cubic perovskite CaSnO3 (Pm-3m) / PBE / me*: 0.20 m0
RbCuCrN2 (#115) / PBEsol / V/N: 15.6 A^3/atom
ordered Ba0.5Ca0.5MnO3 (#187), same cell size and shape as BaSrMn2O6 / PBE / mean nearest-neighbour distance: 2.099 angstrom / mean distance between the calcium site and the 12 closest atoms: 2.922 angstrom
Mo2Si3C5 (P3m1) / LDA (remark: doubtful: it includes the strain energy of another functional's geometry) / E_f: 0.18 eV/atom
HfNbCN (#5) / PBE (remark: doubtful: it includes the strain energy of another functional's geometry) / E_f: -1.11 eV/atom
Li16Nb2N8O (#148) / PBE / harmonic mean of the directional hole effective masses: 2.931 m0
PbSi3C2Ge2 (#156) / PBE / E_f: 0.19 eV/atom
HfGe2Si3N8 (C2), -2% biaxial strain in the (001) plane / r2SCAN / V/N: 10.6 A^3/atom